Computed values

With r²SCAN+rVV10, we obtain for an unsupported 3-cation-layer (111) slab cleaved from ferroelectric o-ZrO₂ (Pca21) (polar axis c, bare) (remark: not checked against measurements; the k-mesh can miss a band edge) an electron affinity from the bulk CBM at the positive polar surface of 2.54 eV and a bulk-referenced electron affinity (negative polarization face) of 3.31 eV. Calculations on a slab model of the monoclinic Hf₀.₅Zr₀.₅O₂ (010) surface (P21/c, free-standing, 6 cation layers) (Hf and Zr in alternate planes, with 4 H2O taken up on each face per 27 Å² cell) with r²SCAN+rVV10 (remark: not checked against measurements; some molecules are loosely bound and turn easily; sensitive to the arrangement of H; the k-mesh can miss a band edge) yield an E_vac − E_CBM(bulk) at the surface with the higher vacuum level of 2.55 eV and a χ (bulk CBM, lower-E_vac side) of 1.37 eV. Calculations on an unsupported 4-cation-layer (111) slab cleaved from ferroelectric o-HfO₂ (Pca21) (polar axis c, bare) with one-shot HSE06 on r²SCAN+rVV10 orbitals and geometries (remark: not checked against measurements; the k-mesh can miss a band edge) yield an electron affinity from the bulk CBM at the positive polar surface of 1.04 eV and a bulk-referenced electron affinity (negative polarization face) of 2.80 eV.